Computed values

Within r2SCAN meta-GGA, TbGa2 (P6/mmm) is found to have a Ga–Ga nearest-neighbor distance of 2.41 Å and a Tb–Ga nearest-neighbor distance of 3.18 Å.

orthorhombic C8H6N2O4 (C2221) was studied in r2SCAN+rVV10, where its H–O nearest-neighbor distance equals 1.02 Å, its C–H nearest-neighbor distance equals 1.08 Å, its C–O nearest-neighbor distance equals 1.24 Å and its C–N nearest-neighbor distance equals 1.35 Å.

Within r2SCAN meta-GGA, tetragonal intermetallic MnNi3Al4 (P4/mmm) is found to have a Ni–Al nearest-neighbor distance of 2.47 Å and a Mn–Al nearest-neighbor distance of 2.65 Å.

Within r2SCAN+rVV10, tetragonal Fr2AuO2 (francium gold oxide) (I4/mmm) is found to have an Au–O nearest-neighbor distance of 1.92 Å and a Fr–O nearest-neighbor distance of 3.05 Å.

rhombohedral intermetallic LaMg2Zn2Ga2 (R-3m) was studied in r2SCAN meta-GGA, where its Zn–Ga nearest-neighbor distance equals 2.54 Å, its Mg–Zn nearest-neighbor distance equals 2.89 Å and its La–Ga nearest-neighbor distance equals 3.30 Å.

La8NiRh2C (P2/m) was studied in r2SCAN meta-GGA, where its La–C nearest-neighbor distance equals 2.65 Å, its La–Rh nearest-neighbor distance equals 2.80 Å and its La–Ni nearest-neighbor distance equals 2.81 Å.

monoclinic intermetallic Zr4Ir2In5 (P2/m) was studied in r2SCAN meta-GGA, where its Zr–Ir nearest-neighbor distance equals 2.69 Å, its Ir–In nearest-neighbor distance equals 2.85 Å and its In–In nearest-neighbor distance equals 2.97 Å.

Na2MnIn2O6 (C2/m) was studied in r2SCAN+U, where its Mn–O nearest-neighbor distance equals 1.92 Å, its In–O nearest-neighbor distance equals 2.17 Å and its Na–O nearest-neighbor distance equals 2.35 Å.

orthorhombic Hg2Co2O2(SO4)2·H2O (Pbcm) was studied in r2SCAN+U, where its H–O nearest-neighbor distance equals 0.99 Å, its S–O nearest-neighbor distance equals 1.47 Å, its Hg–O nearest-neighbor distance equals 2.03 Å and its Co–O nearest-neighbor distance equals 2.05 Å.

monoclinic Na5LiCl6 (sodium lithium chloride) (C2/m) was studied in r2SCAN meta-GGA, where its Li–Cl nearest-neighbor distance equals 2.66 Å and its Na–Cl nearest-neighbor distance equals 2.76 Å.

Within r2SCAN+U+rVV10, triclinic FeSb2F12 (P-1) is found to have a Sb–F nearest-neighbor distance of 1.85 Å and a Fe–F nearest-neighbor distance of 2.05 Å.

Within r2SCAN meta-GGA, monoclinic La4RhSi (lanthanum rhodium silicide) (C2/c) is found to have a La–Rh nearest-neighbor distance of 2.77 Å and a La–Si nearest-neighbor distance of 3.17 Å.